Computed values

Calculations on monoclinic InErCs2Br6 (P21/c, No. 14) with HSE06, on r²SCAN+rVV10's cells (remark: 4f levels left out) yield a slope of the HSE06 band gap with the logarithm of the volume of 4.14 eV and a HSE06 gap's slope with pressure of -256.3 meV per GPa.